{"formula": "baddeleyite-type hafnia", "case": "Sr_{Hf} center, charge -1, spin 1/2, about C1 symmetry, nucleus: Hf with 7 O at 2.04 to 2.23 Å, 6.77 Å from the atom with the most spin", "xc": "HSE06 hybrid DFT", "remark": "this charge is never the stable one; the isotropic part lacks core polarization", "¹⁷⁷Hf A-tensor eigenvalue of smallest magnitude [MHz]": 1.81, "¹⁷⁷Hf HFC principal value Aii (second largest in magnitude) [MHz]": 1.87, "principal component of A(¹⁷⁷Hf) with the largest absolute value [MHz]": 2.52}
{"formula": "ordered Hf₀.₅Zr₀.₅O₂", "sg": "Pc, no. 7", "case": "N_{O}–N_{O} center, polar orthorhombic phase, Hf and Zr in alternate (001) planes, charge -1, spin 1/2, on the O site with 2 Hf and 1 Zr at a mean 2.11 Å and the O site with 2 Hf and 2 Zr at a mean 2.19 Å, about C1 symmetry, nucleus: Hf with 6 O at 2.04 to 2.25 Å and 1 N at 2.17 Å, 2.17 Å from the atom with the most spin", "xc": "HSE06 hybrid DFT", "remark": "this charge is never the stable one; the isotropic part lacks core polarization", "¹⁷⁷Hf A-tensor eigenvalue of smallest magnitude [MHz]": -17.5, "¹⁷⁷Hf HFC principal value Aii (second largest in magnitude) [MHz]": -18.5, "principal component of A(¹⁷⁷Hf) with the largest absolute value [MHz]": -19.9}
{"formula": "hafnium orthosilicate", "sg": "I4₁/amd, no. 141", "case": "Al_{Si}–Si_{Hf} center, charge -2, spin 1/2, about C1 symmetry, nucleus: Hf with 8 O at 2.07 to 2.25 Å, 3.15 Å from the atom with the most spin", "xc": "HSE06 hybrid DFT", "remark": "the isotropic part lacks core polarization", "¹⁷⁷Hf A-tensor eigenvalue of smallest magnitude [MHz]": 4.37, "¹⁷⁷Hf HFC principal value Aii (second largest in magnitude) [MHz]": 4.73, "principal component of A(¹⁷⁷Hf) with the largest absolute value [MHz]": 5.44}